DFT (LDA) gives the (110) surface of ScRhCuAl [F-43m] (10.9 Å film) (remark: doubtful: it includes the strain energy of another functional's geometry) a surface energy of 1.63 J/m².

r²SCAN+rVV10+SOC predicts that Ta substituting for Ti in Pb2ZrTiO6 [R3m] (1 in 4) has a substitutional energy of 1.31 eV.

DFT-HSE06 gives NiBaGe(001) surface [Cmce, No. 64] (film 3.9 angstroms in thickness) a calculated direct band gap of 1.050 eV.

DFT-r2SCAN gives PtSbSe [Pmn2$_{1}$, No. 31] (remark: doubtful: the average over energy may be far from the value at the Fermi level itself, and can even change the other way) a density of electronic states g(E) within roughly 0.4 eV on either side of the Fermi level of 0.432 states/eV per atom.

DFT-HSE06 predicts that the (11-20) surface of BaZrPd2Sb2 [P-3m1] (4.6 Å film) has a calculated electronic band gap of 0.85 eV.

DFT (LDA) predicts that FeNb$_{5}$ [P4/mmm, No. 123] (remark: doubtful) has a magnetic moment per atom of 0.05 Bohr magnetons per atom.

DFT-HSE06 gives a neutral Hf monovacancy (site 2 of 4) in NbHf$_{4}$C$_{2}$N$_{3}$ [Cm, No. 8] (relative to the pure elements, supercell of 30 atoms) (remark: doubtful: it includes the strain energy of another functional's geometry) a ΔE$_{f}$ of 3.92 eV.

DFT-r2SCAN predicts that a neutral Ga monovacancy (site 1 of 4) in Ga$_{4}$N$_{3}$As [Pmn2$_{1}$, No. 31] (relative to the pure elements, supercell of 32 atoms) has a ΔE$_{f}$ of 4.77 eV.

r²SCAN+D3(BJ)-ATM gives the (001) surface of Ti3SiC [Pnma] (17.6 Å film) an electron work function of 4.03 eV.

DFT-PBEsol gives Sb substituting for V in Y2VO5 [C2/c] (1 in 4) a calculated maximum gap around the Fermi energy of 2.011 eV and a calculated highest occupied to lowest unoccupied eigenvalue gap of 0.000 eV.

HISS gives Mn$_{5}$MoV$_{4}$(110) surface [P4/mmm, No. 123] (film 8.1 angstroms in thickness) a density of electronic states g(E) within roughly 0.2 eV on either side of the Fermi level of 0.414 states/eV per atom.

DFT-PBEsol gives neutral interstitial Zn in Zn$_{3}$GeSb$_{4}$ [I$\bar{4}$2m, No. 121] (32-atom supercell) a density of electronic states g(E) within roughly 0.4 eV on either side of the Fermi level of 0.372 states/eV per atom.